ZnCs₂ClI₃ in Immm by r2SCAN -> average electron effective mass 0.50 mₑ
Au₂KCsCl₈ in C2, +3% shear strain between [010] and [001] by r2SCAN (remark: doubtful) -> average electron effective mass 6.41 mₑ
C₁₀H₁₀O₄Te₂ in P1̄, at 0.5 GPa by SG4 (remark: doubtful) -> average electron effective mass 1.73 mₑ
Al₅Ga₂P₇ in R3m by r2SCAN -> average electron effective mass 0.35 mₑ
MgGa2SiN4 in I-42m by TASK -> average electron effective mass 0.29 mₑ
MnLa₂CdO₆ in R3, R3 order with 57% unlike pairs by PBEsol -> average electron effective mass 2.88 mₑ
SnLi₂F₆ in P321 by r2SCAN -> average electron effective mass 0.77 mₑ
Zn₂Mg₂S₃Se in R3m by PBEsol -> average electron effective mass 0.18 mₑ
CuPS₃ in P4₂/mnm, at 2 GPa by HSE06 -> average electron effective mass 1.22 mₑ
BaCa5ZrO8 in Immm, on the lattice of BaSr5ZrO8 by r2SCAN -> average electron effective mass 0.48 mₑ
C₈H₆N₂S₆ in P2₁/c by optB88-vdW -> average electron effective mass 0.79 mₑ
GaLiK₂F₆ in Fm3̄m by GLLB-SC -> average electron effective mass 0.83 mₑ
GaAlBP3 in Cm by MS0 (remark: doubtful) -> average electron effective mass 0.37 mₑ
Hg₂Zn₃MgTe₆ in C2, +1.6% biaxial strain in the (001) plane, other dimensions held by r2SCAN -> average electron effective mass 0.08 mₑ
SrSbAsO6 in P-31m by LDA -> average electron effective mass 0.48 mₑ
WTiO₅ in Pmc2₁ by r2SCAN -> average electron effective mass 1.00 mₑ
Ni₂Lu₂O₇ in Fd3̄m by PBEsol -> average electron effective mass 0.84 mₑ
ZnNaCsS₂ in C2/c, +3% uniaxial strain along [100] by HSE06 -> average electron effective mass 0.27 mₑ
TiSOCl₆ in P1̄ by rev-vdW-DF2 -> average electron effective mass 2.66 mₑ
As2SSe2 in C2/m, at 1 GPa by rMS-RPBEl -> average electron effective mass 0.15 mₑ
Cd₂BaCs₂Te₄ in C2/m by r2SCAN (remark: doubtful) -> average electron effective mass 0.28 mₑ
CaBAsO₅ in P3₁21, on the lattice of CaBPO5 by PBEsol -> average electron effective mass 0.57 mₑ
SnHf₂S₄Se₂ in P3m1 by r²SCAN+rVV10 -> average electron effective mass 0.48 mₑ
InLiNaSbS₄ in P2/m by PBEsol -> average electron effective mass 0.43 mₑ
M-Nb₂O₅ in I4/mmm, -2% uniaxial strain along [110] by r2SCAN -> average electron effective mass 0.54 mₑ [experiment: unstrained Nb2O5 (phase not stated): electron mass = 3 m_e (density-of-states)]
36H-SiC in P3m1, +4.5% uniaxial strain along [0001] by r2SCAN -> average electron effective mass 0.57 mₑ [experiment: unstrained SiC (α, wurtzite, P63mc): electron mass = 0.6 m_e]
K₄Cs₂I₅Br in Amm2 by HISS+SOC -> average electron effective mass 0.36 mₑ
SrPb4Se4S in Immm, -1% biaxial strain in the (100) plane by r2SCAN -> average electron effective mass 0.31 mₑ
C₂H₆Cd in P2₁/c, +2.25% shear strain between [010] and [100] by HSE06+D3 -> average electron effective mass 0.93 mₑ
NaLi5S6 in R32 by MVS -> average electron effective mass 0.34 mₑ
Tl2MnSiS4 in I-42m by PBEsol -> average electron effective mass 0.31 mₑ
Li2TeF6 in P-31c by PBEsol -> average electron effective mass 1.68 mₑ